LDA predicts that SrPbHfTiO6 in I-4, tetragonal has a highest phonon frequency at q = 0 for the cell used in the calculation of 831.9 cm^-1.
PBE predicts that ordered Ba0.5Sr0.5HfO3 in Cmmm, orthorhombic has a highest phonon frequency at q = 0 for the cell used in the calculation of 775.9 cm^-1.